{"formula": "orthorhombic TiAl", "sg": "Pmmm", "case": "(1 1 0)-oriented surface, 7.1 Å thick", "xc": "LDA", "remark": "doubtful: it includes the strain energy of another functional's geometry", "E_surf [J/m²]": 1.7}
{"formula": "TiO2-II", "sg": "Pbcn", "case": "(0 1 0)-oriented surface, 11.0 Å thick", "xc": "PBEsol", "E_surf [J/m²]": 1.0, "experimental value": "TiO2 (rutile, P42/mnm): mean surface energy = 2.2 J/m² (surface enthalpy)"}
{"formula": "trigonal TaNbN2", "sg": "P-3m1", "case": "(10-10)-oriented surface, 5.0 Å thick", "xc": "WC", "remark": "doubtful: it includes the strain energy of another functional's geometry", "E_surf [J/m²]": 2.4}
{"formula": "SiS2", "sg": "Pa-3", "case": "(001) surface, 11.4 Å film", "xc": "revPBE", "remark": "doubtful: the cells may differ in a second way, such as a distortion that only some of them made, so their differences needn't come from the stated change", "E_surf [J/m²]": -1.7}
{"formula": "orthorhombic TiVSi4", "sg": "Amm2", "case": "(0 1 0)-oriented surface, 3.4 Å thick", "xc": "LDA", "E_surf [J/m²]": 2.4}
{"formula": "δ′-NbN", "case": "(10-10)-oriented surface, 5.2 Å thick", "xc": "PBE", "E_surf [J/m²]": 2.1}
{"formula": "δ-TaNi3", "case": "(1 0 0)-oriented surface, 8.5 Å thick", "xc": "PBE", "E_surf [J/m²]": 2.3}
{"formula": "hexagonal Co2AsI", "sg": "P-6m2", "case": "(11-20)-oriented surface, 7.2 Å thick", "xc": "r2SCAN", "remark": "doubtful: it includes the strain energy of another functional's geometry", "E_surf [J/m²]": 0.5}
{"formula": "MoCrO4", "sg": "Cmmm", "case": "(100) surface, 6.5 Å film", "xc": "PET-OMat-S (machine-learned potential)", "remark": "not the ground state", "E_surf [J/m²]": 1.5}
{"formula": "tetragonal WGe2", "sg": "I4/mmm", "case": "(0 0 1)-oriented surface, 16.6 Å thick", "xc": "PBE", "E_surf [J/m²]": 1.5}
{"formula": "NbP", "sg": "I41md", "case": "(110) surface, 4.7 Å film", "xc": "PBEsol", "E_surf [J/m²]": 2.3}
{"formula": "tetragonal SrN2", "sg": "I4/mmm", "case": "(1 1 0)-oriented surface, 13.6 Å thick", "xc": "PET-OMAD-S (machine-learned potential)", "E_surf [J/m²]": 0.3}
{"formula": "α-AlF3", "sg": "R-3c", "case": "(10-10)-oriented surface, 4.3 Å thick", "xc": "PBEsol", "E_surf [J/m²]": 0.6}
{"formula": "trigonal ZrSiC2", "sg": "P3m1", "case": "(11-20)-oriented surface, 6.6 Å thick", "xc": "PET-OMAD-S (machine-learned potential)", "E_surf [J/m²]": 1.3}
{"formula": "HfWC", "sg": "P3m1", "case": "(11-20) surface, 6.2 Å film", "xc": "PET-OMat-S (machine-learned potential)", "E_surf [J/m²]": 2.8}
{"formula": "trigonal CaV2As2", "sg": "P-3m1", "case": "(11-20)-oriented surface, 3.9 Å thick", "xc": "PBEsol", "remark": "doubtful: it includes the strain energy of another functional's geometry", "E_surf [J/m²]": 1.3}
{"formula": "PdF2", "sg": "Pa-3", "case": "(001) surface, 7.9 Å film", "xc": "PBE", "remark": "doubtful: it includes the strain energy of another functional's geometry", "E_surf [J/m²]": 0.1}
{"formula": "Heusler LiAg2Sn", "sg": "Fm-3m", "case": "(1 1 0)-oriented surface, 9.3 Å thick", "xc": "PET-OMat-S (machine-learned potential)", "E_surf [J/m²]": 0.6}
{"formula": "Si2CGe", "sg": "R3m", "case": "(11-20) surface, 6.9 Å film", "xc": "PBEsol", "remark": "doubtful: it includes the strain energy of another functional's geometry", "E_surf [J/m²]": 0.8}
{"formula": "tetragonal HfZrO4", "sg": "I41/a", "case": "(1 1 0)-oriented surface, 7.1 Å thick", "xc": "LDA", "remark": "doubtful: it includes the strain energy of another functional's geometry", "E_surf [J/m²]": 1.5}
{"formula": "orthorhombic HfTiN", "sg": "Cmmm", "case": "(0 1 0)-oriented surface, 7.5 Å thick", "xc": "r²SCAN+rVV10", "remark": "doubtful: it includes the strain energy of another functional's geometry", "E_surf [J/m²]": 3.0}
{"formula": "purple plague (AuAl2)", "sg": "Fm-3m", "case": "(1 1 1)-oriented surface, 10.4 Å thick", "xc": "LDA", "E_surf [J/m²]": 1.3}
{"formula": "cubic SnF2", "sg": "Fm-3m", "case": "(1 1 1)-oriented surface, 10.0 Å thick", "xc": "LAK", "remark": "doubtful: it includes the strain energy of another functional's geometry", "E_surf [J/m²]": 0.2}
{"formula": "B20 RuGe", "sg": "P213", "case": "(0 0 1)-oriented surface, 12.0 Å thick", "xc": "PET-MAD-S 1.6+D3(BJ) (machine-learned potential)", "E_surf [J/m²]": 2.3}